Crystal, Case, Method, Fractional contribution of the defect's nitrogen atom to the kinetic energy of the mode, Fraction of the mode's kinetic energy on one Al atom 1.84 Å from the defect N atom, Fraction of the mode's kinetic energy on one Al atom 1.86 Å from the defect N atom, Angle between the c axis and the displacement of the defect N atom [degrees]
corundum (Al2O3), "N–vacancy complex (N_O–V_O), charge +1, C1 symmetry, local vibrational mode: the only one", r²SCAN, 0.72, 0.07, 0.04, 47